Simulation summary

At the DFT-r2SCAN level, vacancy-mediated migration of Zr in molybdenum disilicide (space group I4/mmm) (on Mo's site, paired with a vacancy of Mo) (remark: not checked against measurements; may not be converged with the cell's size) shows a solute-vacancy binding energy (positive if they attract) of 0.10 eV.
According to RPBE on r²SCAN geometries, vacancy-mediated migration of Fe in AlCTi$_{2}$ (space group P6$_{3}$/mmc) (on Al's site, paired with a vacancy of Al) (remark: not checked against measurements) has a solute-vacancy binding energy (positive if they attract) of 0.12 eV.